Computed values

Q: What does DFT-r2SCAN give for a (1 0 0)-oriented CoNi4Cu5 surface [C2/m] (12.4 Å thick layer)?
A: The average nearest-neighbor distance is 2.421 Å, the height difference between the highest and lowest nuclei in the film is 11.08 Å and the shortest nearest-neighbor distance is 2.320 Å.

Task: estimate the rVV10 result for NbS2F2 [P-1].
Answer: theoretical minimum direct energy gap 1.541 eV

Q: What does MS-B86bl give for P substituting for C in Ta2CN [P-6m2] (1 in 8)?
A: The density of states within about 0.4 eV of the Fermi energy is 0.470 states/eV per atom.

Q: What does DFT-HSE06 give for Ti substituting for Hf (14-fold site) in Hf2Pt [Fd-3m] (1 in 16) (remark: doubtful: it includes the strain energy of another functional's geometry)?
A: The substitution energy is 0.29 eV.

Q: What does TASK give for a neutral N interstitial in AlB2N3 [Pm] (48-atom cell)?
A: The total spin moment m_s of the cell is 1 Bohr magnetons and the maximum local spin moment is 0.531 Bohr magnetons.

Q: What does DFT-HSE06 give for a C atom occupying a N lattice site (CN) (site 3 of 4) in Y3Sc3In2N8 [R-3m] (1 out of 24) (remark: doubtful)?
A: The theoretical largest energy gap near the Fermi level is 0.706 eV.

Q: What does PET-OMat-S (machine-learned potential) give for a Br atom occupying a S lattice site (BrS) in chalcopyrite copper indium sulfide (1 out of 16)?
A: The substitution energy is 0.58 eV.

Q: What does r2SCAN+rVV10 give for HgZnSe2 [Cm]?
A: The hole conductivity effective mass (directional harmonic mean) is 0.093 m₀.

Task: estimate the DFT-PBEsol result for a (1 1 0)-oriented ScTiCu4Al2 surface [I41/amd] (4.3 Å thick layer).
Answer: density of states within about 0.2 eV of the Fermi energy 0.832 states/eV per atom

Q: What does BEEF-vdW give for Ti5MoCu2 [I4/mmm] (remark: doubtful: it includes the strain energy of another functional's geometry)?
A: The ΔH_f is -0.05 eV/atom.

Task: estimate the DFT-PBEsol result for a (1 0 0)-oriented Sr2Sb surface [I4/mmm] (4.9 Å thick layer).
Answer: ionization energy 2.31 eV

Q: What does mBEEF give for a neutral Li-on-Te antisite in Li3HTeO4 [P21/m] (36-atom cell, from the pure elements) (remark: doubtful: it includes the strain energy of another functional's geometry)?
A: The defect formation enthalpy ΔH_f is 4.87 eV.